First-principles data

Crystal; System; Method; Remark; Result
an O vacancy near the interface of amorphous HfO2 on amorphous SiO2; 1.5 Å into the amorphous SiO2 from interface 1, total charge +2, reaction: H in the O vacancy + H on a nearby anion → the vacancy + H2; HSE06 hybrid DFT; "one path at one site in one model; more than one step, with one saddle converged; not checked against measurements"; barrier height for the reverse reaction 1.32 eV
a-Al2O3/a-InGaZn4O7 interface with a nearby oxygen vacancy; 6.7 Å into the amorphous InGaZn4O7 from interface 2, total charge 0, reaction: the O vacancy + H2 → 2 H on its cations; r2SCAN meta-GGA; "one path at one site in one model; the products have a lower arrangement; not checked against measurements"; "barrier height for the reverse reaction 0.88 eV; ΔE = E_final − E_initial -0.12 eV"
twofold-coordinated N with a dangling bond (bonded to two Si) near the Si3N4/Si(001) interface; 0.1 Å into the Si from interface 2, total charge +1, reaction: N-H → bare N + H in a nearby bond; HISS; "one path at one site in one model; the products have a lower arrangement; not checked against measurements"; barrier height for the reverse reaction 0.43 eV
bare anatase TiO2(001); etch step CH3F(g) → CH3 (on 1 O) + F (on 1 Ti) (CH3F breaking its C-F bond), 1.28 nm² cell; HSE06-D3(BJ)//r²SCAN+rVV10; "not checked against measurements; a higher saddle may lie on the way; the saddle covers only a later part of the step; the saddle covers only part of the step"; energy barrier for the back reaction 3.29 eV
host O atom near the interface of a-HfO2 on a-In2O3; 6.5 Å into the amorphous In2O3 from interface 1, total charge +1, reaction: O-H → H on another O, sought towards the channel's middle; HISS; "one path at one site in one model; the products have a lower arrangement; not checked against measurements"; barrier height for the reverse reaction 0.47 eV
amorphous AlOF; ligand transfer F* + Hacac → acac* + HF, which hands acac to a top Al atom (originally bonded to 4 F and 2 O), 1.39 nm² cell; r²SCAN+rVV10; "this method missed its lab check on barriers; a higher saddle may lie on the way; a lower path may exist; one site of one small amorphous model; other bonds change too; the barrier may be largely the molecule's release from another site; the starting site has a lower form"; reverse barrier height referenced to the adsorbed products 0.13 eV
(001)-(2×1) surface of Si0.75Ge0.25 strained to silicon (−1.0%), hydrogen-terminated away from the reaction site; "reaction Ge2H6(g) → GeH3* + GeH3* (dissociative adsorption; GeH3 goes to the Ge atom and GeH3 to the Si atom) at the two atoms of one dimer (bare Si and bare Ge), 2.36 nm² cell"; r²SCAN+rVV10; "this method missed its lab check on barriers; one random arrangement of the alloy; other bonds change too; the product isn't quite the equation's"; activation energy for the back reaction 1.27 eV
H-covered GaN(000-1); reaction H* + H* → H2(g) (recombinative desorption) at two neighbouring top atoms (N-H and N-H), H on three top atoms in four, 1.05 nm² cell; r²SCAN+rVV10; "this method missed its lab check on barriers; a lower path may exist; a spin crossing wasn't calculated; an unconfirmed saddle; its electronic state is in doubt"; Eb,rev referenced to the adsorbed products 0.68 eV
β-Si3N4(0001) with 6.0 × 10^14 cm⁻² NH2 and 6.0 × 10^14 cm⁻² NH; etch step (*N)2(*NH)Si(NH2) + HBr(g) → (*N)2(*NH)SiBr + NH3(g) (HBr replacing NH2), 1.50 nm² cell; ωB97M-V//r²SCAN+rVV10; "r2SCAN+rVV10 missed its lab check on barriers; a higher saddle may lie on the way; the saddle covers only a later part of the step; the saddle covers only part of the step"; reverse barrier height referenced to the adsorbed products 1.49 eV
As dangling bond (back-bonds to one As, one Ga and one In) near Al2O3 on In0.5Ga0.5As(001) with an As-terminated surface; 1.3 Å into the In0.5Ga0.5As from interface 1, the upper As-terminated (001) face of In0.5Ga0.5As against Al2O3, total charge +1, reaction: As-H + H on an anion → bare As + H2; HSE06 hybrid DFT; "one path at one site in one model; not checked against measurements"; barrier height for the reverse reaction 1.20 eV
a Si dangling bond (backed by three Si) near the interface of SiO2 on Si0.75Ge0.25(001) strained to Si; 0.8 Å into the Si0.75Ge0.25 from interface 2, total charge 0, reaction: Si• + H2 → Si-H + H; r²SCAN+rVV10; "one path at one site in one model; the released atom ends up bonded, not free; an end point may not be fully relaxed; the path dips below its end; the same calculation in HSE06 missed its lab check"; "barrier height for the reverse reaction 0.86 eV; ΔE = E_final − E_initial 0.22 eV"
Si3≡Si• dangling bond near the SiO2/Si(001) interface, model 3; 0.8 Å into the Si from interface 2, total charge 0, reaction: Si• + H2 → Si-H + H; r²SCAN+rVV10; "one path at one site in one model; the end was held apart, and is no minimum; a doubtful saddle; no saddle lies above both ends; the same calculation in HSE06 missed its lab check"; barrier height for the reverse reaction 0.00 eV
Si(100)-(2×1) surface with every surface dimer terminated by one I per atom; etch step (*Si)2(*SiI)SiI + I2(g) → (*Si)2SiI2 + *SiI2 (I2 breaking the Si-Si dimer bond), 1.18 nm² cell; RPBE//r²SCAN+rVV10; "r2SCAN+rVV10 missed its lab check on barriers; a ligand bridges two atoms, which the equation doesn't show; a lower path may exist; includes the strain of a crowded layer; other bonds change too"; energy barrier for the back reaction 0.61 eV
otherwise clean AlN(10-10); "reaction In(CH3)3(g) + NH2* → NH(In(CH3)2)* + CH4(g) (exchange with a surface group; the two bonds swap partners) at a surface Al atom, a neighbouring N bears H, 1.23 nm² cell"; ωB97M-V//r²SCAN+rVV10; "not checked against measurements; other bonds change too; the reference surface relaxed to a lower form; the surface rearranged as it relaxed"; Eb,rev referenced to the adsorbed products 1.41 eV
hydrogen-covered Si(001)-(2×1) surface, apart from the reaction site, with one gallium atom directly underneath that site; reaction Ge2H6(g) → GeH3* + GeH3* (dissociative adsorption) at the two atoms of one dimer (bare Si and bare Si), 2.36 nm² cell; r²SCAN+rVV10; "this method missed its lab check on barriers; other bonds change too; the product isn't quite the equation's"; activation energy for the back reaction 0.85 eV
threefold-coordinated N with a dangling bond (bonded to two Si and one Ga) near Si3N4/Al0.25Ga0.75N interfaces on polar Al0.25Ga0.75N faces; 1.1 Å into the amorphous Si3N4 from interface 1, the metal face, (0001), of Al0.25Ga0.75N against Si3N4, total charge 0, reaction: N-H + H′2 → N-H′ + HH′; RPBE; "one path at one site in one model; an end point may not be fully relaxed; more than one step, with one saddle converged; not checked against measurements"; barrier height for the reverse reaction 1.71 eV
otherwise clean Ge(001)-2×1 in which one C atom replaces the first atom's dimer partner; reaction H* + H* → H2(g) (recombinative desorption) at neighbouring atoms of two dimers in one row (Ge-H and Ge-H), 2.56 nm² cell; r²SCAN+rVV10; "this method missed its lab check on barriers; a spin crossing wasn't calculated; a structure isn't fully relaxed; its electronic state is in doubt"; Eb,rev referenced to the adsorbed products 0.40 eV
a regular Ga-O bond near the interface of amorphous Al2O3 on amorphous In3GaZn2O8; 0.4 Å into the amorphous Al2O3 from interface 1, total charge 0, reaction: Ga-O + H2O → Ga-OH + H-O; r²SCAN+rVV10; "one path at one site in one model; may include a change elsewhere in the stack; the products have a lower arrangement; not checked against measurements"; "barrier height for the reverse reaction 0.05 eV; ΔE = E_final − E_initial 0.88 eV"
regular O atom near the interface of amorphous SiO2 on β-Ga2O3(-201); 1.3 Å into the amorphous SiO2 from interface 2, total charge +1, reaction: among the atoms of O-H, a step that breaks Ga-O, Ga-O and O-H and forms O-H; HISS; "one path at one site in one model; a more direct path may be much lower; the products have a lower arrangement; not checked against measurements"; barrier height for the reverse reaction 0.20 eV
alpha-cristobalite SiO2 (101) surface, single silanol coverage 4.9 /nm²; "reaction O-SiMe2(NMe2)* + MeOH → O-SiMe2(OMe)* + HNMe2 (co-reactant's ligand exchange; following O-H* + SiMe2(NMe2)2 → O-SiMe2(NMe2)* + HNMe2; the grafted Si is bonded to one O of the surface), 1.63 nm² cell"; HSE06-D3(BJ)//r²SCAN+rVV10; "r2SCAN+rVV10 missed its lab check on barriers; a higher saddle may lie on the way; the by-product is still bonded"; Eb,rev referenced to the adsorbed products 0.15 eV
Si dangling bond with one Ge, one O and one Si neighbour near the interface of HfO2/SiO2 on (001)-oriented Si0.75Ge0.25 strained to Si; 0.6 Å into the Si0.75Ge0.25 from interface 1, the upper (001) face of Si0.75Ge0.25 against SiO2, total charge 0, reaction: Si-H + H2O → Si-OH + H2; r2SCAN meta-GGA; "one path at one site in one model; the products have a lower arrangement; not checked against measurements"; "barrier height for the reverse reaction 1.53 eV; ΔE = E_final − E_initial 1.83 eV"
a Ge dangling bond (backed by three Ge) near the interface of GeO2 on Ge(001); 0.9 Å into the Ge from interface 1, total charge 0, reaction: Ge• + HF → Ge-F + H; RPBE; "one path at one site in one model; a route with other bond changes is lower; may include a change elsewhere in the stack; the end is hardly a minimum; not checked against measurements"; barrier height for the reverse reaction 0.01 eV
an O vacancy near the interface of amorphous Al2O3 on amorphous InGaZnO4; 0.4 Å into the amorphous Al2O3 from interface 2, total charge +1, reaction: H in the O vacancy → the vacancy + H on a nearby anion; HISS; "one path at one site in one model; the products have a lower arrangement; not checked against measurements"; "barrier height for the reverse reaction 0.59 eV; ΔE = E_final − E_initial 1.03 eV"
otherwise clean Si(001)-2×1 with rebonded SB steps; reaction CH3* + H* → CH4(g) (recombinative desorption) at the two atoms of the upper terrace's last dimer (Ge-CH3 and Ge-H), 4.73 nm² cell; HSE06-D3(BJ)//r²SCAN+rVV10; "r2SCAN+rVV10 missed its lab check on barriers; a higher saddle may lie on the way; a structure isn't fully relaxed; other bonds change too; the steps were kept buckled, though a level form with spins is lower in some methods; the surface rearranged as it relaxed"; Eb,rev referenced to the adsorbed products 1.54 eV